Formula	Space group	System	Theory	ΔE vs. the undeformed cell [meV atom⁻¹]	⟨σ$_{∥}$⟩ (tension positive) [GPa]
trigonal CoNiV$_{2}$Sb$_{4}$	P$\bar{3}$m1	-0.75% (0001) biaxial strain	PET-OMAD-S (machine-learned potential)	0.909	-1.082